Al_Ge substitutional defect with 4 Ti, 2 Ge and 1 Si neighbours in the a-Ti0.50(Si,Ge)0.50 contact layer on Si0.5Ge0.5 (site 3 of sample 4); DFT (r2SCAN); ΔV (doped − undoped): 1.89 Å³; energy left over after taking out the dopant atom: 0.00010 eV; magnitude of the irreversible volume change left after dopant removal: 0.39 Å³
As for Ge in plane 5 (site 3, with 2 Ge and 2 Si as neighbours) at a contact of amorphous Ti0.50(Si,Ge)0.50 on Si0.5Ge0.5, sample 22; DFT (r2SCAN); ΔV (doped − undoped): 1.71 Å³; energy left over after taking out the dopant atom: 0.00079 eV; magnitude of the irreversible volume change left after dopant removal: 0.40 Å³
wide sample 6 of the Si/amorphous Ti0.50Si0.50 interface with B in place of Si at site 5 of layer 1 (surrounded by 1 Ti and 4 Si); DFT (r2SCAN); ΔV (doped − undoped): -9.98 Å³; energy left over after taking out the dopant atom: 0.00041 eV; magnitude of the irreversible volume change left after dopant removal: 0.25 Å³
phosphorus dopant replacing silicon at site 3 of plane 1, next to 2 Ti, 2 Ge and 2 Si atoms, at the interface between Si0.5Ge0.5 and amorphous Ti0.33(Si,Ge)0.67 (sample 4); DFT (r2SCAN); ΔV (doped − undoped): -2.30 Å³; energy left over after taking out the dopant atom: 0.0017 eV; magnitude of the irreversible volume change left after dopant removal: 0.22 Å³